crystal; case; method; remark; result
a-HfO2 slab with 6.7 surface OH per nm²; "reaction O-[C4H12NSi]* + MoCl5 → O-MoCl4* + [C4H12NSi]Cl at a full inhibitor layer of bis(dimethylamino)dimethylsilane (bound by SiMe2(NMe2)2 + H* → SiC4H12N* + C2H7N; 1.7 per nm²), less one molecule per cell,, 1.19 nm² periodic slab model"; r2SCAN+rVV10; "not checked against measurements; its electronic state is in doubt; one patch of a glass that a learned potential made"; energy barrier with respect to the adsorbed state 0.77 eV
Co(0001) with 1 ML of H in fcc hollow sites; reaction Mo(CO)6 → Mo(CO)5* + CO*, 0.84 nm² periodic slab model; RPBE//r2SCAN+rVV10; r2SCAN+rVV10 missed its lab check on barriers; "energy barrier with respect to the adsorbed state 1.81 eV; ΔETS (vs. separated reactants) 2.06 eV"